[r2SCAN0] ScOF [Pnma], N substituting for O, 1 in 16: computed highest occupied to lowest unoccupied eigenvalue gap = 4.062 eV, net spin magnetic moment per cell = 1 μB, maximum site-projected spin moment = 0.760 μB
[HISS] AgCu₂La₈ (110) [C2/m], film thickness 14.8 Å (remark: doubtful: it includes the strain energy of another functional's geometry): γ_surf = 0.91 J/m²